[r²SCAN with a full core hole] amorphous In-Ga-Zn oxide (In:Ga:Zn = 1:4:1), O atom (neighbours Ga at 1.80 Å (which has 4 O), In at 2.07 Å (6 O), Zn at 2.09 Å (5 O)), defect-free, quenched sample 7, 1 eV broadening, energy scale calibrated to ZnO's measured peak (remark: such values missed their lab check; a learned potential made the glass): onset of the O K-edge absorption (where the cross-section reaches 0.25 Mb) = 531.78 eV, centroid of the O K-edge absorption (over 528 to 548 eV) = 538.71 eV, peak energy of the O K-edge absorption (1st of 4 peaks) = 533.4 eV, peak energy of the O K-edge absorption (2nd of 4 peaks) = 536.1 eV, peak energy of the O K-edge absorption (3rd of 4 peaks) = 539.7 eV, peak energy of the O K-edge absorption (4th of 4 peaks) = 545.1 eV
[r²SCAN+rVV10 on rev-vdW-DF2 geometries] Si(111), with one OH on each top Si atom, ordered monolayer of the aminosilane C22H49NSi (O-H* + R-SiMe2(NMe2) → O-SiMe2R* + HNMe2, R = octadecyl), 2.23 molecules per nm², 2 per cell (remark: not checked against measurements): reaction energy per molecule (from the uncoated surface and the gas, negative if favourable) = -2.03 eV
[DFT (r2SCAN)] interphase-boundary diffusion of Al along coincidence-matched Rh(111)/O-terminated α-quartz SiO2(0001), lattices matched 13:4 by surface cells, in-plane rotation 13.9°, SiO2 lattice strained to fit by -1.5% and -1.5% (remark: this method missed its lab check; an idealized interface; metastable, as the host can rebuild around the defect): energy of the Al interstitial or interstitialcy above the most stable state of Al there = 0.54 eV
[hybrid DFT (HSE06)] wurtzite AlN [P63mc], Sc on Al's site next to a vacancy of N, charge -2, spin 1/2, about C1 symmetry, nucleus: Al with 4 N at 1.85 to 1.90 Å, 5.28 Å from the atom with the most spin (remark: the isotropic part lacks core polarization): isotropic ²⁷Al hyperfine coupling a = 25.8 MHz, axial ²⁷Al hyperfine coupling b (A∥ = a + 2b) = 1.48 MHz